Calculated properties

Within GGA-PBEsol, half-Heusler AlLiSi ((110) plane strained biaxially by -1%) (remark: without LO-TO splitting) is found to have a highest-frequency Γ mode without LO–TO splitting of 386 1/cm. Within GGA-PBE, NbHfC₂ (space group #123) (remark: doubtful) is found to have a mixing energy relative to HfC and NbC in the Fm3̄m structure of -2.577 meV/atom.